Calculated properties

According to TASK on r2SCAN geometries, cubic SrTiO3 (Pm-3m) with Ce on 12.5% of the Ti sites (2.1×10²¹ cm⁻³) (periodic array of neutral dopants, at the undoped r2SCAN lattice, no spin-orbit coupling) (remark: the same calculation in HSE06 missed its lab check; forms that distort the whole host were lower; other states lie between the host-like edges) has a calculated doping-induced band gap change between the host-like band edges of 0.174 eV.

At the r2SCAN level, α-Ga2O3 (R-3c) with Al on 1.56% of the Ga sites (6.5×10²⁰ cm⁻³) (periodic array of neutral dopants, at the undoped r2SCAN lattice, no spin-orbit coupling) (remark: the same calculation in HSE06 missed its lab check) shows a calculated doping-induced band gap change between the host-like band edges of 0.015 eV.

At the TASK on r2SCAN geometries level, InAs (F-43m) with Ga on 3.12% of the In sites (5.6×10²⁰ cm⁻³) (periodic array of neutral dopants, at the undoped r2SCAN+rVV10 lattice, no spin-orbit coupling) (remark: the same calculation in HSE06 missed its lab check) shows a calculated doping-induced band gap change between the host-like band edges of -0.029 eV.

At the HSE06 on r2SCAN geometries level, Zn₂SnO₄ (P₄₁₂₂) with 12.5% In substitution for Zn (3.1×10²¹ cm⁻³) (periodically repeated neutral dopants, site with 4 O neighbors and point symmetry 2, r2SCAN lattice constants of the pristine host, no SOC) (remark: this method missed its lab check; another form is close in energy, and other methods may prefer it) shows a calculated doping-induced band gap change between the host-like band edges of -0.541 eV.

According to LAK on r2SCAN geometries, Zn2SnO4 (P4122) with Ge on 25% of the Sn sites (3.1×10²¹ cm⁻³) (periodic array of neutral dopants, at the undoped r2SCAN lattice, no spin-orbit coupling) (remark: the same calculation in HSE06 missed its lab check; other states lie between the host-like edges) has a calculated doping-induced band gap change between the host-like band edges of -0.067 eV.

According to HSE06 on r2SCAN geometries, I_S-doped wurtzite CdS (P63mc, 2.78% of S sites, 5.5×10²⁰ cm⁻³) (ordered neutral dopants, r2SCAN+rVV10 lattice parameters of the pristine host, spin-orbit coupling neglected) (remark: this method missed its lab check) has a calculated doping-induced band gap change between the host-like band edges of -0.055 eV.

According to LAK on r2SCAN geometries, P-4m2 InAlP₂ with 6.8×10²⁰ Zn atoms/cm³ occupying 6.25% of the In positions (periodically doped ordered alloy, neutral impurities, r2SCAN cell parameters from before doping, excluding SOC) (remark: the same calculation in HSE06 missed its lab check) has a calculated doping-induced band gap change between the host-like band edges of -0.013 eV.

At the TASK on r2SCAN geometries level, GaSb:C (F-43m, [C] = 1.1×10²¹ cm⁻³, 6.25% of the Sb sublattice) (ordered neutral dopants, r2SCAN+rVV10 lattice parameters of the pristine host, spin-orbit coupling neglected) (remark: the same calculation in HSE06 missed its lab check) shows a calculated doping-induced band gap change between the host-like band edges of -0.494 eV.